Calculated properties

Task: estimate the r2SCAN+rVV10 result for a polar o-phase (Pca21) ZrO2 (100) film with 6 layers of metal ions and vacuum on both sides (polar axis c, 1×2 cell, bare, doped with 1 Ca for Zr and 1 O vacancy per 51 Å² cell, dopants in the second cation layer) (remark: not checked against measurements).
Answer: solution energy per calcium atom from rock-salt CaO, releasing monoclinic ZrO2 0.860 eV per Ca and doping-induced change in the vacuum level difference (dopant-side surface minus opposite surface) 0.53 eV